Computed values

When Bi substituting for S (site 4 of 4) in TaWS4 (R3m) (1 in 16) is calculated with LDA (remark: doubtful: it includes the strain energy of another functional's geometry), the substitution energy is 2.3 eV.
When a (001)-oriented surface of MgRuO4 (P21/c, No. 14) (5.0 Å thick film) is calculated with PBEsol, the ionization potential is 5.5 eV.